Simulation summary

Crystal & Symmetry & System & Method & Remark & Result \\
\hline
hexagonal Hf4ZnAlN2 & P-6m2, #187 & - & HSE06 & doubtful: it includes the strain energy of another functional's geometry & formation energy -1.06 eV/atom \\
Ga2SeS & - & neutral Se-on-Ga antisite (next to 1 Ga, 1 S and 2 Se) in a sheet, 32-atom cell, from the pure elements & PBEsol & - & formation energy 2.86 eV \\
tetragonal CaRu4Ge6 & I-42m, #121 & (100) face, 9.7 Å film & MACE-MPA-0 (machine-learned potential) & - & surface energy 1.56 J/m2 \\
Mg2Y & I41/amd & (001) surface, 20.6 Å film & r2SCAN & - & density of states within about 0.2 eV of the Fermi level 0.974 states/eV per atom \\
hexagonal LaRhSn & P-62m, #189 & (10-10) face, 19.3 Å film & r2SCAN & - & mean distance to the nearest neighbour 2.867 Å; distance between the film's outermost nuclei 18.07 Å; shortest distance between two atoms 2.678 Å \\
tetragonal In4Ga3AlSe8 & P-42m, #111 & zinc on the indium site, 1 in 8 & PBEsol & - & substitution energy 0.73 eV \\
ErAg2In & Fm-3m & (110) surface, 4.9 Å film & r2SCAN & - & surface energy 0.98 J/m2 \\
orthorhombic Pt3Sb2 & Ibam, #72 & (110) face, 11.1 Å film & rev-vdW-DF2 & doubtful: it includes the strain energy of another functional's geometry & surface energy 1.51 J/m2 \\
Mg3Y3AgCuZn & P-6 & neutral Ag-on-Y antisite, 27-atom cell & HSE06 & - & density of states within about 0.4 eV of the Fermi level 0.636 states/eV per atom \\
tetragonal Be2Nd2SiO7 & P-42_1m, #113 & - & HLE17 & - & largest spin moment on one atom 2.774 μB \\
Y4CoCu3 & Pmm2 & Pd substituting for Cu (site 3 of 3), 1 in 12 & SG4 & doubtful: it includes the strain energy of another functional's geometry & substitution energy -1.30 eV \\
tetragonal Ta2Mo3 & I4/mmm, #139 & vanadium on the molybdenum site (14-fold site), 1 in 15 & HSE06 & doubtful: it includes the strain energy of another functional's geometry & substitution energy 0.29 eV \\
rhombohedral Sc8As3PSe4 & R-3m, #166 & - & PBEsol & - & volume 19.6 Å³/atom \\
AuCuIn4 & P4/mmm & neutral Cu vacancy, 24-atom cell, from the pure elements & HSE06 & doubtful: it includes the strain energy of another functional's geometry & formation energy 0.65 eV \\
tetragonal BaAg2Bi2 & P4/nmm, #129 & (100) face, 9.9 Å film & r2SCAN+SOC & doubtful: it includes the strain energy of another functional's geometry & surface energy 0.53 J/m2 \\
monoclinic YMoN3 & P2_1/m, #11 & (110) face, 8.9 Å film & HISS+SOC & - & electron affinity 3.50 eV \\